Al/Ir-terminated IrAl(110) surface with adsorbed Al(CH$_3$CH(CH$_2$)CH$_3$)2Cl | rev-vdW-DF2 (remark: this method missed its lab check; an adsorbate has partly split) | E$_{ads}$ (negative if bound) -2.25 eV | reaction energy to form it from solid aluminum and gaseous CH$_4$, HCl and H$_2$ 1.76 eV
Si dangling bond back-bonded to three N atoms near the interface of Si$_3$N$_4$ on the polar faces of Al$_{0.25}$Ga$_{0.75}$N, 1.0 Å into the amorphous Si3N4 from interface 2, the N face, (000-1), of Al0.25Ga0.75N against Si3N4, total charge 0, reaction: Si• + HF → Si-F + H | LC-ωPBE (remark: one path at one site in one model; the released atom ends up bonded, not free; the start is hardly a minimum; not checked against measurements) | formation energy of the initial state from the neutral dangling bond and gas-phase HF -0.38 eV
pristine copper (110) substrate, surface Cu atom (bonded to 11 Cu; 1.1 Å below the surface's top heavy atom; one of 12 alike) | r²SCAN on r²SCAN+rVV10 geometries | Bader charge on Cu in the ground state -0.01 e | Bader charge on core-ionised Cu, counting the hole's positive charge 0.50 e
gaseous Y(vinyl)Cl2, name: dichloro(vinyl)yttrium | ωB97X-D3(BJ) | centre-to-ligand Y–C distance 2.269 Å | centre-to-ligand Y–Cl distance 2.454 Å | C–Y–Cl angle 118 deg | angle Cl-Y-Cl 124 deg
neutral pyridine loss from gaseous InF$_3$(py) upon electron attachment to give InF$_3$⁻, py: pyridine | r²SCAN-D4//ωB97X-D3(BJ) (remark: not checked against measurements) | thermochemical threshold E$_{th}$(0 K) -0.95 eV
the transition state of the gas-phase ligand exchange WF6 + AlCl3 → WClF5 + AlCl2F, singlet path, step 1 of 2 | ωB97X-D3(BJ) | absolute value of the imaginary frequency 87 cm⁻¹ | q$_{Hirshfeld}$ (first reactant fragment) 0.24 e
TiCl⁺ + O dissociation pathway of isolated TiOCl⁺ | ωB97M-V//ωB97X-D3(BJ) (remark: not checked against measurements; unsure, as CCSD(T) disagrees) | dissociation energy (T = 0 K) 5.62 eV
Al impurity at the coincidence-matched Cu(111)/bilayer-graphene heterointerface, most stable site, one solute atom per 0.66 nm², matched at 12:13 surface cells, rotated by 16.1°, graphene strained by -1.5% and -1.5% | r²SCAN+rVV10 (remark: an idealized interface, with no sites tried inside the graphene) | distance from the Al solute to the nearest Cu atom 2.52 Å | distance from the Al solute to the nearest C atom 3.27 Å | Bader charge of solute Al 1.46 e | Voronoi volume of the Al solute 14.7 Å^3